Calculated properties

Compound; Case; Functional; Remark; Net Si growth per cycle (100 °C) [atoms/nm²]; Net Ti growth per cycle (100 °C) [atoms/nm²]; Net Si growth per cycle (200 °C) [atoms/nm²]; Net Ti growth per cycle (200 °C) [atoms/nm²]; Net Si growth per cycle (300 °C) [atoms/nm²]; Net Ti growth per cycle (300 °C) [atoms/nm²]
thermal ALD of TiSi2 from Ti(N(CH3)2)4 with subsequent SiH2I2 doses, on the (021) face (a < c < b) of C49-TiSi2 terminated by Si; doses: 10 Pa for 2 s then 100 Pa for 10 s, with 5 s purges; a mean-field microkinetic model on RPBE//rev-vdW-DF2 (worse than guessing on published processes); "this model missed its lab check; the model has no sink for the precursor's carbon, so any that stays limits growth; some by-products' volatility is assumed; no growth of TiSi2; that may be false, as this functional puts deposition too far uphill"; 0.00; 0.00; 0.00; 0.00; 0.00; 0.00